{"formula": "W (110), bare", "case": "reaction [C4H7O]* + Ru(tmm)(CO)3 → [C4H7O]Ru(tmm)(CO)2* + CO (Ru(tmm)(CO)3 = tricarbonyl(trimethylenemethane)ruthenium) at a full inhibitor layer of butanal (bound by butanal → C4H7O* + ½ H2; 4.0 per nm²), less one molecule per cell,, supercell area 1.48 nm², p_gas = 10 Pa", "xc": "transition-state theory on rev-vdW-DF2//r²SCAN+rVV10", "remark": "not checked against measurements; from a constrained structure, not a true saddle; the product can fall back, so it assumes a further step that takes 1 s; with estimated vibrations", "log10 of the net turnover frequency in s⁻¹ at 150 °C, neglecting competing reactions": -9.3, "log10 of the net turnover frequency in s⁻¹ at 250 °C, neglecting competing reactions": -8.0, "log10 of the net turnover frequency in s⁻¹ at 350 °C, neglecting competing reactions": -6.7}